Formula, Case, Functional, Remark, Result
a-Ga2O3, "Ga atom (bonded to 4 O; 3.93 Å from the defect) at an O vacancy holding one H (charge +1; as H on metal; the missing O was bonded to 3 Ga; nearest metals Ga at 1.6 Å, Ga at 2.8 Å, Ga at 3.0 Å, Ga at 3.1 Å and Ga at 3.3 Å)", DFT-r2SCAN, "not checked against measurements; a learned potential made the glass; without the cell's charged background, about 0.2 eV higher per unit of positive charge; with the core hole its sign may differ", "initial-state ΔBE(Ga 1s) vs. the Ga mean in the defect-free film 0.15 eV; Ga 1s binding energy shift in the initial-state approximation, relative to the same atom without the defect 0.08 eV"
InGaZnO4 (amorphous), "reaction Ga-O + HBr → Ga-Br + H-O of one molecule with one Ga-O bond, at one 2 Å bond picked for a low transition state, with the attacked Ga bonded to 5 O, and the leaving O to 2 Ga and 2 In at angles of 93°, 100° and 121° to the bond, before the molecule comes", r2SCAN+rVV10, a learned potential made the glass, Bader effective charge of the Ga being attacked 1.94 e; AIM charge on the departing oxygen atom -1.31 e
amorphous InZnO_x (In/Zn = 1/2), "O atom (bonded to 4 Zn; 3.82 Å from the defect) at an O vacancy with one H 2.5 Å away (charge -1; as H on metal; the missing O was bonded to 1 In and 3 Zn; the metals nearest to the vacant site are In at 1.6 Å, Zn at 1.8 Å, Zn at 1.8 Å, Zn at 2.1 Å and In at 3.4 Å)", DFT-r2SCAN, "such values missed their lab check; a learned potential made the glass; it may ionize in a larger cell; metals trap two of the electrons, and in HSE06 such forms are almost never as stable as charge +1", C_Q(¹⁷O) 2.74 MHz; quadrupolar asymmetry 0.78
amorphous oxide with a metal composition of In:Ga:Zn = 1:1:4, "Ga atom (bonded to 4 O; 3.27 Å from the defect) at interstitial H (charge +1; as a hydroxyl; nearest metals Zn at 2.4 Å, Ga at 2.4 Å, Zn at 2.6 Å, In at 2.7 Å and Ga at 3.3 Å)", DFT-r2SCAN, "not checked against measurements; a learned potential made the glass; includes a lasting rearrangement of the glass; without the cell's charged background, about 0.2 eV higher per unit of positive charge; with the core hole its sign may differ", "initial-state ΔBE(Ga 1s) vs. the Ga mean in the defect-free film -0.48 eV; Ga 1s binding energy shift in the initial-state approximation, relative to the same atom without the defect -0.13 eV"